DFT results

Calculations on SiO2/Si(110) interface with a nearby oxygen vacancy (4.7 Å into the amorphous SiO2 from interface 2, at a site bonded to 2 Si) with r2SCAN (remark: one site in one model; shallow levels aren't counted) yield a q for all EF within the Si band gap of 0.00 e.